Formula, Space group, System, Functional, Longitudinal elastic constant supplied to AMSET [GPa]
trigonal ordered PbAs0.25P0.75, P-3, "temperature: 600, bands: hse06, carriers: holes, doping: 19", strained cells' stresses (r2SCAN+rVV10), 47
orthorhombic Cd2ZnSe3, Imm2, -, strained cells' stresses (r2SCAN+rVV10), 82
BaSrHgSn, F-43m, -, strained cells' stresses (r2SCAN), 59
orthorhombic SnGeTeSe, Pmn2_1, "temperature: 900, bands: hse06, carriers: holes, doping: 19", strained cells' stresses (r2SCAN+rVV10), 50
trigonal Tl3ScSi2Te6, P-31c, "temperature: 600, bands: hse06, carriers: electrons, doping: 19", strained cells' stresses (r2SCAN+rVV10), 46
monoclinic CuBeGaSe3, Cm, -, strained cells' stresses (r2SCAN), 123
tetragonal CuBeAuGeTe4, I-4, "temperature: 600, bands: hse06, carriers: electrons, doping: 19", strained cells' stresses (r2SCAN+rVV10), 95
Ga2Te5, Cmc21, -, strained cells' stresses (r2SCAN+rVV10), 37
orthorhombic Ca4SbBr5, Cmmm, "temperature: 300, bands: hse06, carriers: holes, doping: 19", strained cells' stresses (r2SCAN+rVV10), 49
orthorhombic ordered CdSb0.5As0.5, Pca2_1, "temperature: 600, bands: hse06, carriers: electrons, doping: 19", strained cells' stresses (r2SCAN+rVV10), 87
CuCdAuSiTe4, Pc, -, strained cells' stresses (r2SCAN+rVV10), 83
orthorhombic BeGeN2, Pna2_1, -, strained cells' stresses (r2SCAN), 418
monoclinic Au2SbAsTe2, Cc, "temperature: 600, bands: hse06, carriers: electrons, doping: 19", strained cells' stresses (r2SCAN+rVV10), 68
orthorhombic AgInS2, Pna2_1, "temperature: 600, bands: hse06, carriers: holes, doping: 19", strained cells' stresses (r2SCAN+rVV10), 80
Cu3Sn2Ge3P6, I-43m, "temperature: 600, bands: hse06, carriers: electrons, doping: 19", strained cells' stresses (r2SCAN), 139
tetragonal InGaTe5, I-4, "temperature: 600, bands: hse06, carriers: electrons, doping: 19", strained cells' stresses (r2SCAN), 38
rhombohedral ordered GeSe0.75S0.25, R3m, "temperature: 600, bands: hse06, carriers: holes, doping: 19", strained cells' stresses (r2SCAN+rVV10), 62
monoclinic AgMg2InSe4, Cm, -, strained cells' stresses (r2SCAN+rVV10), 66
monoclinic BaSn7S8, Cm, "temperature: 600, bands: hse06, carriers: holes, doping: 19", strained cells' stresses (r2SCAN+rVV10), 57
cubic PbPtS, P2_13, "temperature: 600, bands: hse06, carriers: holes, doping: 19", strained cells' stresses (r2SCAN+rVV10), 192
tetragonal TlCuO, I-4m2, "temperature: 300, bands: hse06, carriers: holes, doping: 19", strained cells' stresses (r2SCAN+U), 45
Ag2ZnTiTe4, I-42m, "temperature: 600, bands: hse06, carriers: holes, doping: 19", strained cells' stresses (r2SCAN), 60
beta-B2O3, -, "temperature: 300, bands: hse06, carriers: electrons, doping: 19", strained cells' stresses (r2SCAN), 402
gamma′-GaSe, -, "temperature: 900, bands: hse06, carriers: holes, doping: 19", strained cells' stresses (r2SCAN+rVV10), 58
rhombohedral CdHfN2, R-3m, "temperature: 600, bands: hse06, carriers: holes, doping: 19", strained cells' stresses (r2SCAN), 293
2H-SiC, P6_3mc, "temperature: 300, bands: hse06, carriers: holes, doping: 19", strained cells' stresses (r2SCAN), 496
Cd2Si2AsP3, C2, -, strained cells' stresses (r2SCAN), 133
stannite Cu2HgSiTe4, I-42m, "temperature: 300, bands: hse06, carriers: holes, doping: 19", strained cells' stresses (r2SCAN+rVV10), 89
cubic Be3P2, P2_13, "temperature: 300, bands: hse06, carriers: electrons, doping: 19", strained cells' stresses (r2SCAN+rVV10), 174
Cd2ZnAsI3, Pm, -, strained cells' stresses (r2SCAN+rVV10), 32
AgIn5S8, F-43m, "temperature: 600, bands: hse06, carriers: holes, doping: 19", strained cells' stresses (r2SCAN), 102
tetragonal Ag2CdSiTe4, I-42m, "temperature: 600, bands: hse06, carriers: electrons, doping: 19", strained cells' stresses (r2SCAN+rVV10), 66